DFT-PBE run on trigonal barium disilicide [P-3m1, no. 164], K atom occupying a Ba lattice site, 1 in every 9 substituted finished: energy of substitution = 1.21 eV
SevenNet-l3i5 (machine-learned potential) run on 3C-SiC [F-43m], Bi substituting for Si, 1 in 27 finished: energy of substitution = 5.34 eV
rSCAN run on monoclinic ordered Si0.5Ge0.5 [Cm, no. 8], Ga atom occupying a Si lattice site (site 4 of 5), 1 in every 15 substituted (remark: doubtful: it includes the strain energy of another functional's geometry) finished: energy of substitution = 0.29 eV
DFT-r2SCAN run on trigonal TaNbN [P31m, no. 157], F atom occupying a N lattice site (site 2 of 2), 1 in every 9 substituted finished: energy of substitution = 2.59 eV
DFT-PBEsol run on tetragonal SrMnCoAs2 [I-4m2, no. 119], Fe atom occupying a Mn lattice site, 1 in every 5 substituted (remark: doubtful) finished: energy of substitution = -0.21 eV
DFT-PBE run on hexagonal NbWS4 [P-6m2, no. 187], Sb atom occupying a S lattice site (next to 3 W), 1 in every 16 substituted (remark: doubtful: it includes the strain energy of another functional's geometry) finished: energy of substitution = 2.66 eV
PBE+D4 run on monoclinic ordered Al0.5In0.25Ga0.25P0.75As0.25 [Cm, no. 8], Zn atom occupying an Al lattice site (next to 2 As and 2 P), 1 in every 12 substituted (remark: doubtful: it includes the strain energy of another functional's geometry) finished: energy of substitution = 1.26 eV
DFT-PBEsol run on Zn2SiO4 [I-42d], Sn substituting for Si, 1 in 4 finished: energy of substitution = 4.63 eV
MACE-MPA-0+D3(BJ) (machine-learned potential) run on trigonal ordered MoS1.25Te0.75 [P3m1, no. 156], vanadium atom occupying a Mo lattice site (site 4 of 4), 1 in every 16 substituted finished: energy of substitution = -0.07 eV
PBE+D3(BJ) run on WHfS2Te2 [P-6m2], Bi substituting for Te, 1 in 8 finished: energy of substitution = 1.32 eV
DFT-PBEsol run on HfPtSi2 [Pmn21], As substituting for Si (next to 3 Hf, 4 Pt and 3 Si), 1 in 16 finished: energy of substitution = 0.89 eV
SevenNet-l3i5 (machine-learned potential) run on hexagonal CaCuP [P63/mmc, no. 194], Au atom occupying a Cu lattice site, 1 in every 8 substituted finished: energy of substitution = -0.01 eV
PET-MAD-S 1.6 (machine-learned potential) run on tetragonal ordered Sn0.2Si0.8C [I-4m2, no. 119], P atom occupying a C lattice site (site 1 of 3), 1 in every 25 substituted finished: energy of substitution = 0.72 eV
DFT-PBEsol run on trigonal TaNb2C3 [P-3m1, no. 164], W atom occupying a Nb lattice site, 1 in every 8 substituted finished: energy of substitution = 1.59 eV
DFT-PBE run on double perovskite Ba2CaIrO6, Pd atom occupying an Ir lattice site, 1 in every 4 substituted (remark: not the ground state; doubtful) finished: energy of substitution = 2.34 eV
DFT (LDA) run on tetragonal NiZnAl4 [I422, no. 97], Fe atom occupying a Ni lattice site, 1 in every 4 substituted (remark: doubtful: it includes the strain energy of another functional's geometry) finished: energy of substitution = 0.58 eV